Calculated properties

Within PBEsol, a kink in a step parallel to the [1-11] direction on the (110) facet of Mo (Im-3m) (averaged over molybdenum atoms having 12 neighbors within a 3.25 Å radius, from high-index (13 11 -4) without reconstruction, 9.0 Å between kinks, terraces of width 9.2 Å) is found to have an outward displacement from the bulk position normal to the vicinal surface of 0.04 angstrom, an average bond length change relative to bulk of -0.6 % and an occupied d-band center relative to the Fermi level of -2.54 eV.
Within PBEsol, the step along [3-31] on the (110) surface of MoSi2 (C11b structure, unreconstructed, one layer high, from the vicinal (5 4 -3) surface with terraces 10.2 Å wide, for the Mo atom with 9 neighbours within 3.13 Å) is found to have an outward displacement from the bulk position normal to the vicinal surface of -0.02 angstrom, an average bond length change relative to bulk of -0.5 % and an occupied d-band center relative to the Fermi level of -2.56 eV.